RuCo2Ni2Si10 (R-3m, No. 166) ((0001) plane strained biaxially by +2%) was studied in GFN1-xTB (tight binding), where its volume equals 14.9 Å³ per atom.